First-principles data

When the (11-2) face of GeO8P2Sr (C2/m) (O-terminated, with O and 2 O beneath) is calculated with r2SCAN meta-GGA, the Δz of surface O (positive away from the slab center) is -0.14 Å. When the (10-10) face of Al2Au2Sn (P63/mmc) (terminated by a half layer of Sn, with AuAl beneath) is calculated with r2SCAN meta-GGA, the Δz of surface Sn (positive away from the slab center) is -0.13 Å.